Task: estimate the r2SCAN+rVV10 result for CsCl-type YbPd(111) deposited on hexagonal cadmium selenide (10-10).
Answer: interface dipole -2.18 eV

Task: estimate the DFT (r2SCAN) result for Ga3PtTa2 (No. 194).
Answer: electric field gradient Vzz at Pt 7.92 ×10²¹ V/m² and Pt quadrupolar asymmetry parameter ηQ 0.00

Q: What does DFT (r2SCAN) give for AuSc4Se3 (P2/c)?
A: The electric field gradient Vzz at Au is 19.0 ×10²¹ V/m², the Au quadrupolar asymmetry parameter ηQ is 0.90, the magnitude of CQ(Au) is 251 MHz and the highest zero-field quadrupole resonance frequency of the Au nuclei is 142 MHz.

Q: What does r2SCAN with HSE06 band edges give for a Cl atom occupying an O lattice site in tritin tetroxide (Sn3O4) (No. 135) (Wyckoff site 8g, x = 0.33, y = 0.83, z = 0.25, growth conditions minimizing the defect's E_form)?
A: The defect formation energy at the valence band maximum (q = +1) is 0.14 eV.

Task: estimate the DFT (r2SCAN) result for gold-197 Mössbauer spectra of Al2AuIr2FeTi2 (No. 115).
Answer: Au quadrupole splitting 0.57 mm/s, electric field gradient Vzz at Au 5.41 ×10²¹ V/m² and Au quadrupolar asymmetry parameter ηQ 0.00

Task: estimate the r2SCAN+U+rVV10 result for NiHg2Cs2Br8 (No. 12).
Answer: electron effective mass for density of states calculations 12 mₑ, CB effective density of states at 300 K 1.1e+21 cm⁻³, energy offset of the next same-spin conduction band 0.24 eV, effective hole mass 5.7 mₑ, hole DOS effective mass 7.4 mₑ and effective density of states in the valence band at 300 K 5e+20 cm⁻³

Q: What does DFT (r2SCAN) give for PtY2B10 (No. 55)?
A: The electric field gradient Vzz at Pt is -6.57 ×10²¹ V/m² and the Pt quadrupolar asymmetry parameter ηQ is 0.84.

Q: What does r2SCAN + spin-orbit coupling give for Co3Mn2Cr (No. 65)?
A: The m_orb(Cr) for M ∥ b is 0.000 μB and the Cr orbital magnetic moment (spin quantization axis along a) is 0.003 μB.